DFT results

## InGaZnO4 in P2/m, Mg on Zn's site next to a vacancy of In, with its cations ordered, on the In site with 6 O neighbours at a mean 2.19 Å, net spin 1 μB at charge 0 and 2 μB at charge -1, in a metastable form at charge 0
HISS results
remark: the same atoms are lower as another defect; may be a broken-symmetry spin state; the pair isn't bound at some charges; this method missed its lab check
(0/-) acceptor level above the valence band: 0.59 eV
(0/-) acceptor level below the conduction band: 3.45 eV

## α-quartz SiO2 in P3221, P on Si's site next to a vacancy of Si, net spin 1 μB at charge -2 and 0 μB at charge -3, in a metastable form at charge -2
DD-r2SCAN results
remark: one charge is never the lowest (negative U); an unsure charge correction
(2-/3-) triple acceptor level above the valence band: 6.79 eV
(2-/3-) triple acceptor level below the conduction band: 3.79 eV

## sphalerite (zinc sulfide), interstitial W atom (W<sub>i</sub>)
r2SCAN with HSE06 band edges results
remark: a lower state may be missing; spin-orbit coupling matters here, and is left out; less sure for a partly filled d or f shell; the host's gap may be too narrow
(2+/+) double donor level above the valence band: 1.79 eV
(2+/+) double donor level below the conduction band: 1.59 eV
(+/0) donor level above the valence band: 2.62 eV
(+/0) donor level below the conduction band: 0.75 eV
(0/-) acceptor level above the valence band: 3.11 eV
(0/-) acceptor level below the conduction band: 0.27 eV

## zirconium interstitial in hydrogenated silicon nitride glass (SiN:H), 20 at.% hydrogen, lowest-energy site per supercell, averaged over supercells
HSE06 on r2SCAN geometries results
remark: not checked against measurements; the glass is a bond-switching model; the guest binds to a flaw of the glass in some cells
(2+/0) transition level above the valence band: 2.25 eV